First-principles data

CH<sub>3</sub>CH<sub>2</sub>CH<sub>2</sub>CH<sub>3</sub>* → CH<sub>3</sub>CH<sub>2</sub>CH<sub>2</sub>CH<sub>2</sub>* + H* on the Si/Ti-terminated C54-TiSi<sub>2</sub>(131) surface (lattice parameters a < b < c) by RPBE//rev-vdW-DF2 (remark: the barrier may be too low, as DFT didn't follow the whole path) -> transition-state level on the energy profile, with the gas-phase reactant as zero 1.16 eV
reaction Ru(hfac)2(CO)2* → Ru(hfac)(CO)2* + hfac* on Ru(0001) precovered with 3.8 NH per nm², 1.59 nm² cell, hfac: hexafluoroacetylacetonate by rev-vdW-DF2 (remark: this method missed its lab check on clean surfaces' barriers; any barrier to entering the layer is left out; DFT didn't follow the whole path) -> transition-state level on the energy profile, with the gas-phase reactant as zero -2.17 eV
Si<sub>3</sub>H<sub>8</sub>* → SiH<sub>3</sub>SiH<sub>2</sub>SiH<sub>2</sub>* + H* on Co/Si-terminated CoSi(100) with 3.2 Me-amd per nm², 1.56 nm² cell, Me-amd: N,N'-dimethylacetamidinate by RPBE//rev-vdW-DF2 (remark: the layer has a lower arrangement that the search missed) -> transition-state level on the energy profile, with the gas-phase reactant as zero 1.53 eV
reaction Sc(Me-amd)Cp2* → ScCp2* + Me-amd* on Al/Sc-terminated Al3Sc(111) precovered with 2.5 CH3CH(CH2)CH3 per nm², 2.03 nm² cell, Me-amd: N,N'-dimethylacetamidinate by RPBE//rev-vdW-DF2 (remark: the barrier may be far too high, as the path may not begin at the reactant's lowest pose) -> transition-state level on the energy profile, with the gas-phase reactant as zero 4.43 eV
reaction Rh(acac)(cod)* → Rh(cyclo[CH2CH2CHCHCH2CHCHCH])(acac)* + H* on Rh(211) precovered with 7.9 O per nm², 1.78 nm² cell, acac: acetylacetonate, cod: 1,5-cyclooctadiene by r²SCAN+rVV10//rev-vdW-DF2 (remark: the same calculation in rev-vdW-DF2 missed its lab check on clean surfaces' barriers; the barrier may be too high, as the path starts above the reactants' lowest state; the surface itself rearranges; any barrier to entering the layer is left out; the slab's lower magnetic state isn't used) -> transition-state level on the energy profile, with the gas-phase reactant as zero -0.90 eV
N<sub>2</sub>H<sub>4</sub>* → 2 NH<sub>2</sub>* on F-precovered Ir(211) (12.8 F/nm²), 1.09 nm² surface supercell by rev-vdW-DF2 (remark: this method missed its lab check on clean surfaces' barriers; the layer rearranges into a higher form than its reference, and a lower one may exist; any barrier to entering the layer is left out) -> transition-state level on the energy profile, with the gas-phase reactant as zero -2.19 eV
the reaction CO* → C* + O* on Mo(110) precovered with 10.7 F per nm², 1.12 nm² cell by rev-vdW-DF2 (remark: this method missed its lab check on clean surfaces' barriers; the layer has a lower arrangement that the search missed; any barrier to entering the layer is left out) -> transition-state level on the energy profile, with the gas-phase reactant as zero -0.46 eV
reaction Co(tmeda)Cl2* → Co(CH3N(CH3)CH2CHN(CH3)CH3)Cl2* + H* on Si-terminated CoSi2(111) precovered with 8.1 Cl per nm², 1.49 nm² cell, tmeda: tetramethylethylenediamine by RPBE//rev-vdW-DF2 (remark: the barrier may be far too high, as the path may not begin at the reactant's lowest pose; the surface itself rearranges) -> transition-state level on the energy profile, with the gas-phase reactant as zero 3.20 eV
SiH<sub>2</sub>I<sub>2</sub>* → SiH<sub>2</sub>I* + I* on the Si-terminated NiSi<sub>2</sub>(111) surface with 5.2 CH<sub>2</sub>CHCH<sub>2</sub>/nm² preadsorbed, 1.15 nm² surface supercell by r²SCAN+rVV10//rev-vdW-DF2 (remark: the same calculation in rev-vdW-DF2 missed its lab check on clean surfaces' barriers; the layer has a lower arrangement that the search missed; the barrier may be too high, as the path starts above the reactants' lowest state; the surface itself rearranges; the layer rearranges into a higher form than its reference, and a lower one may exist; the search may have missed a lower arrangement of the layer; only an estimate, as no saddle converged) -> transition-state level on the energy profile, with the gas-phase reactant as zero 1.23 eV
reaction Cu(hfac)(cod)* → Cu(hfac)* + cod* on Al-terminated θ-CuAl2(001) precovered with 1.6 hfac per nm², 1.83 nm² cell, cod: 1,5-cyclooctadiene, hfac: hexafluoroacetylacetonate by rev-vdW-DF2 (remark: this method missed its lab check on clean surfaces' barriers; the barrier may be far too high, as the path may not begin at the reactant's lowest pose; the surface itself rearranges; the layer rearranges into a higher form than its reference, and a lower one may exist; further bonds break past the saddle) -> transition-state level on the energy profile, with the gas-phase reactant as zero -1.16 eV
the reaction Ni(CH2CHCH2)2* → Ni(CH2CHCH2)(CH2CCH2)* + H* on Ni-terminated δ-Ni2Si(100) (axes b < a < c) precovered with 22.9 Ni per nm², 1.05 nm² cell by RPBE//rev-vdW-DF2 (remark: the program warned about an electronic state; only an estimate, as no saddle converged) -> transition-state level on the energy profile, with the gas-phase reactant as zero -0.72 eV
SiH<sub>3</sub>N(CH<sub>3</sub>)<sub>2</sub>* → N(CH<sub>3</sub>)<sub>2</sub>* + SiH<sub>3</sub>* step on Si-terminated TaSi<sub>2</sub>(10-12) already holding 7.9 CH<sub>3</sub>* per nm², 1.53 nm² surface supercell by rev-vdW-DF2 (remark: this method missed its lab check on clean surfaces' barriers; the layer has a lower arrangement that the search missed; the saddle has no imaginary mode on a rigid slab; the surface itself rearranges; the layer rearranges into a higher form than its reference, and a lower one may exist) -> transition-state level on the energy profile, with the gas-phase reactant as zero 0.95 eV
the reaction NiCp2* → Ni(cyclo[CCHCHCHCH])(Cp)* + H* on Ni/Si-terminated NiSi(111) precovered with 5.2 Cl per nm², 1.54 nm² cell by optB88-vdW//rev-vdW-DF2 (remark: the same calculation in rev-vdW-DF2 missed its lab check on clean surfaces' barriers; the layer rearranges into a higher form than its reference, and a lower one may exist; the search may have missed a lower arrangement of the layer; any barrier to entering the layer is left out) -> transition-state level on the energy profile, with the gas-phase reactant as zero -0.19 eV
surface reaction SiH<sub>3</sub>Cl_ad → SiH<sub>2</sub>Cl_ad + H_ad on Si-terminated NbSi<sub>2</sub>(10-12) in the presence of 16.3 coadsorbed F per nm², 1.53 nm² surface supercell by rev-vdW-DF2 (remark: this method missed its lab check on clean surfaces' barriers; the layer has a lower arrangement that the search missed; the surface itself rearranges; the layer rearranges into a lower form than its reference; may include a further rebuilding of the surface; only an estimate, as no saddle converged) -> transition-state level on the energy profile, with the gas-phase reactant as zero 0.98 eV, TS energy shift, covered minus clean surface, gas-referenced 1.96 eV
RuCl2(CO)3* → RuCl(CO)3* + Cl* on CsCl-type RuSi(110), Ru/Si termination, 3.1 N(CH3)2 per nm² precoverage, in-plane cell area 0.97 nm² by rev-vdW-DF2 (remark: this method missed its lab check on clean surfaces' barriers; the barrier may be too high, as the path starts above the reactants' lowest state; the surface itself rearranges) -> transition-state level on the energy profile, with the gas-phase reactant as zero -1.91 eV, TS energy shift, covered minus clean surface, gas-referenced 0.97 eV
the reaction AlCl3* → AlCl2* + Cl* on Al/Ni-terminated NiAl(110) precovered with 2.4 dmap per nm², 1.64 nm² cell, dmap: 1-dimethylamino-2-propoxide by optB88-vdW//rev-vdW-DF2 (remark: the same calculation in rev-vdW-DF2 missed its lab check on clean surfaces' barriers; the layer has a lower arrangement that the search missed; the saddle has no imaginary mode on a rigid slab; the layer rearranges into a higher form than its reference, and a lower one may exist; any barrier to entering the layer is left out) -> transition-state level on the energy profile, with the gas-phase reactant as zero -2.13 eV
the reaction SiH2Cl2* → SiH2Cl* + Cl* on Si-terminated MnP-type RhSi(011) (axes b < a < c) precovered with 12.6 Si per nm², 1.58 nm² cell by RPBE//rev-vdW-DF2 (remark: the search may have missed a lower arrangement of the layer) -> transition-state level on the energy profile, with the gas-phase reactant as zero 0.99 eV
the reaction SiCl4* → SiCl3* + Cl* on Si-terminated tetragonal WSi2(112) precovered with 14.5 Si per nm², 1.24 nm² cell by r²SCAN+rVV10//rev-vdW-DF2 (remark: the same calculation in rev-vdW-DF2 missed its lab check on clean surfaces' barriers; the search may have missed a lower arrangement of the layer; the saddle is mainly another motion than the bond's breaking) -> transition-state level on the energy profile, with the gas-phase reactant as zero 0.07 eV